Calculated properties

formula, system, functional, remark, result
bilayer of H-WSTe (S-W-Te from the bottom) on H-WSTe (Te-W-S from the bottom) in AbA CbC stacking, "stacking notation starts at the bottom, capitals mark anions", DFT-LDA, not checked against measurements, relative stacking energy (AbA BaB set to zero) -1.13 meV per unit cell; interlayer gap Δz between the interfacial atomic planes 2.790 Å; interlayer shear mode frequency in the rigid-layer approximation 17.4 cm-1; interlayer breathing mode frequency in the rigid-layer approximation 24.5 cm-1
bilayer of H-WSeTe (Te-W-Se from the bottom) on H-WSeTe (Se-W-Te from the bottom) in AbA CbC stacking, "stacking notation starts at the bottom, capitals mark anions", DFT-LDA, not checked against measurements, relative stacking energy (AbA BaB set to zero) 68.07 meV per unit cell; interlayer gap Δz between the interfacial atomic planes 3.753 Å; interlayer shear mode frequency in the rigid-layer approximation 4.0 cm-1; interlayer breathing mode frequency in the rigid-layer approximation 18.7 cm-1
bilayer of H-MoSeTe (Te-Mo-Se from the bottom) on H-MoSeTe (Se-Mo-Te from the bottom) with its upper layer shifted 7/12 of the cell's long diagonal from AbA AcA stacking, "sites lettered from the bottom, anions in capitals, AbA BaB is at 1/3", r²SCAN+rVV10, not checked against measurements, relative stacking energy (AbA BaB set to zero) 40.57 meV per unit cell; interlayer gap Δz between the interfacial atomic planes 3.854 Å